DFT results

When Nb3AlC2 (P63/mmc) (-1% uniaxial strain along [0001]) is calculated with GGA-PBEsol, the cell parameter a is 3.106 Å, the c is 18.86 Å, the ρ is 6.949 g/cm3, the mean nearest-neighbour (NN) spacing is 2.284 Å, the smallest first-neighbour distance of carbon is 2.160 Å and the distance from carbon to the furthest atom in its first coordination sphere is 2.220 Å.
We ran GGA-PBEsol on L12 Pt3Zn (+3% strain along [001], no Poisson relaxation) and found that its mean nearest-neighbour (NN) spacing is 2.740 Å, its smallest first-neighbour distance of platinum is 2.740 Å and its distance from platinum to the furthest atom in its first coordination sphere is 2.781 Å.
When CdZnTe2 (P3m1) is calculated with PET-OMAD-S (machine-learned potential), the second-order elastic constant C44 is 15.21 GPa, the ν (Hill average) is 0.323, the longitudinal wave speed cL in a polycrystal is 3.378 km/s, the S-wave velocity of the polycrystalline material is 1.728 km/s and the Debye characteristic temperature from elastic data is 183.3 K.
We ran DFT-LDA on hexagonal GeBeSeTe (P-6m2) and found that its D(E) averaged from about 0.2 eV below to about 0.2 eV above EF is 0.197 states/eV per atom.
We ran PET-MAD-S 1.6+D3(BJ) (machine-learned potential) on rock-salt ZnO (-0.5% equibiaxial strain in (001)) and found that its frequency of the lowest Γ-point optical mode (negative values denote imaginary frequencies) is 251.4 cm⁻¹.
When Ge3SiO8 (C2) (+1.6% biaxial strain in the (010) plane, other dimensions held) is calculated with r²SCAN, the harmonic average of the effective mass of holes over crystal directions is 2.998 m_e.
We ran PET-MAD-S 1.6 (machine-learned potential) on cubic MoSn (P213) and found that its volume per atom is 18.6 Å3/atom.
We ran DFT-LDA on Li2Zn2AlSb (R3m) (+2% uniaxial strain along [0001]) and found that its cell parameter a is 4.325 Å, its c is 19.63 Å, its ρ is 4.595 g/cm3, its mean nearest-neighbour (NN) spacing is 2.616 Å, its smallest first-neighbour distance of lithium is 2.682 Å and its distance from lithium to the furthest atom in its first coordination sphere is 3.274 Å.